First-principles data

When trigonal MoWB₄ (P3̄m1) (superlattice, 4/4 stacking) is calculated with WC, the electronic density of states near the Fermi level (within about 0.4 eV) is 0.289 states/eV per atom.
We ran MS2 on trigonal HgPbMg₂Se₄ (P3m1) (superlattice, 1/1 stacking) and found that its atomic volume is 30 Å³/atom.
When hexagonal cesium cadmium bromide is calculated with GGA-PBEsol, the me* is 0.31 mₑ.
When orthorhombic Li₂Mg₂BiAs (Pmm2) (superlattice, 3/3 stacking) is calculated with GGA-PBEsol, the electronic density of states near the Fermi level (within about 0.4 eV) is 0.137 states/eV per atom.